First-principles data

Ba5Ga6F2 (P-3c1) | r2SCAN shifted to the HSE06 gap | refractive index for 589 nm light polarised normal to the c axis 4.43 | refractive index along the c axis at 589 nm 4.65